Calculated properties

At the HSE06 + spin-orbit coupling level, electrons in Cd2GeSiAs4 (space group I-4) shows a Seebeck coefficient at 300 K (doping 1e+18 per cm³) of -165 μV/K, a Seebeck coefficient at 300 K (doping 1e+19 per cm³) of -53 μV/K and a Seebeck coefficient at 300 K (doping 1e+20 per cm³) of -49 μV/K.